Simulation summary

Within MEAM (force field), MnCoNi<sub>6</sub> [#123] (-0.8% (001) biaxial strain) is found to have a volume of 11 Å³ per atom. HfTi<sub>6</sub>C<sub>7</sub> [#166] ((0001) plane strained biaxially by -4.5%, remaining dimensions unchanged) was studied in DFT-PBE, where its D(E) averaged from about 0.4 eV below to about 0.4 eV above E<sub>F</sub> equals 0.157 states/eV per atom, its strain energy per atom equals 89.62 meV per atom and its direction-averaged in-plane stress σ<sub>ip</sub> (positive for tension) equals -33.12 GPa. Zr<sub>2</sub>Ti<sub>2</sub>NbN<sub>5</sub> [#71] was studied in DFT (r2SCAN), where its volume equals 11 Å³ per atom. Within LAK, Pb<sub>4</sub>SnSe<sub>5</sub> [#139] (+2% (001) biaxial strain) is found to have a strain energy per atom of 8.448 meV per atom and a direction-averaged in-plane stress σ<sub>ip</sub> (positive for tension) of 2.078 GPa. α-quartz SiO<sub>2</sub> (-1.2% (0001) biaxial strain) was studied in HSE06@PBE, where its theoretical electronic band gap equals 7.7 eV. Experimentally, unstrained SiO2 (quartz, P3121) has a band gap of 9.0 eV (approximate). Within DFT-PBE, GeO2 [Pccn] (+4.5% biaxial strain in the (001) plane) is found to have an electron effective mass of 0.36 m_0. Within DFT-PBE, Ba<sub>2</sub>TiTaO<sub>6</sub> [#123] is found to have a volume of 14 Å³ per atom. La<sub>3</sub>Pt<sub>3</sub>Sb<sub>4</sub> [#220] was studied in revTPSS (remark: doubtful: it includes the strain energy of another functional's geometry), where its formation enthalpy equals -1.1 eV per atom. Within HSE06@PBE, H2PbMoO6 [R-3] is found to have a theoretical electronic band gap of 2.0 eV. In<sub>2</sub>O<sub>3</sub> [#164] was studied in DFT-PBE, where its elastic tensor component C<sub>33</sub> equals 82.52 GPa and its elastic tensor component C<sub>44</sub> equals 51.71 GPa. Within DFT-PBEsol, Pd<sub>3</sub>NiGe<sub>4</sub> [#6] (pressure: 2.5 GPa) is found to have an a-axis lattice constant of 5.595 Å, a lattice parameter b of 3.524 Å, a c of 6.061 Å, a ρ of 9.289 g cm⁻³, a mean distance to the closest neighbouring atom of 2.427 Å and a min. Ge–1NN distance of 2.396 Å. Within PET-OMat-S+D3(BJ) (machine-learned potential), ZnZrI<sub>6</sub> [#146] is found to have a lowest optical-branch frequency at the BZ center (negative for an imaginary mode) of 26.54 cm-1. Within DFT-PBE, ScAlN<sub>2</sub> [#8] (-0.5% (010) biaxial strain) is found to have a volume of 12 Å³ per atom. Within DFT (LDA), a sheet of Al4TeSe2S (+3% biaxial strain in its plane) is found to have a strain energy per atom of 14.34 meV per atom and a mean in-plane 2D stress (positive = tensile) of 2.462 N/m. 6H-SiC was studied in DFT-PBEsol, where its harmonic mean of the directional hole effective masses equals 0.624 m_0. Experiment gives it a hole mass of 1 m_e (6H). Within DFT-PBE, a sheet of Al3In2GaSe6Te3 (remark: doubtful) is found to have a VBM depth below vacuum of 5.3 eV.